DFT results

r²SCAN run on Pa2CrSi2 in Pbam finished: energy of formation = -0.39 eV/atom
r²SCAN+rVV10 run on monoclinic Bi₄Ir₃O₁₂ in P2₁/c, no spin finished: energy of formation = -1.15 eV/atom
r²SCAN run on SrZn2MoN4 in I-42d finished: energy of formation = -0.43 eV/atom
r²SCAN run on orthorhombic LaNbSn₂ in Cmcm finished: energy of formation = -0.54 eV/atom
r²SCAN run on rhombohedral MgIn₂Ga in R-3m finished: energy of formation = -0.05 eV/atom
r²SCAN+rVV10 run on orthorhombic HgBeSe₂ in Pna2₁ finished: energy of formation = -0.57 eV/atom
r²SCAN run on cubic Nb₃Fe₂CoB in Fd-3m finished: energy of formation = -0.16 eV/atom
r²SCAN run on orthorhombic NbAu₇ in Pmmm finished: energy of formation = -0.02 eV/atom
r²SCAN run on orthorhombic Na₂WSe₃S in Pnma, no spin finished: energy of formation = -0.86 eV/atom
HSE run on rhombohedral Ni₃Pt₂Cm₄Hf₅Ge₄As₂F₁₀ in R3m finished: energy of formation = -2.35 eV/atom
r²SCAN+U run on orthorhombic MnScTiO₅ in Cmc2₁ finished: energy of formation = -3.06 eV/atom
r²SCAN run on Y6Fe3Ni in Cm finished: energy of formation = 0.01 eV/atom